Crystal & Space group & Functional & Result & expt. \\
\hline
Cm$_{2}$Tl$_{3}$Pb$_{3}$ & Pmmm & r²SCAN & nearest neighbours (Cm–Pb) 3.39 Å; nearest neighbours (Cm–Tl) 3.40 Å; nearest neighbours (Tl–Pb) 3.40 Å & - \\
La4Sb2Te & I-42d & r²SCAN+rVV10 & field gradient Vzz (La) -5.42 ×10²¹ V/m²; field gradient's asymmetry (La) 0.44; quadrupole coupling size (La) 27.0 MHz; highest NQR line (La) 5.67 MHz; field gradient Vzz (Sb) 5.54 ×10²¹ V/m²; field gradient's asymmetry (Sb) 0.33 & - \\
Ra$_{2}$BiI & R$\bar{3}$m & r²SCAN+rVV10 & volume 50.3 Å³/atom & - \\
InPS$_{4}$ & P$\bar{1}$ & r²SCAN+rVV10 shifted to the HSE06 gap & refractive index at long wavelengths 2.39; electronic permittivity 5.71; refractive index at 589 nm 2.52; birefringence at long wavelengths 0.310; birefringence at 589 nm 0.372; Abbe number 13 & InPS4 (I-4): refractive index 2.4159 (at 643.8 nm, along c) \\